[DFT (r2SCAN)] BaCaMnCoO5 [I4/mmm]: volume = 12.4 Å³/atom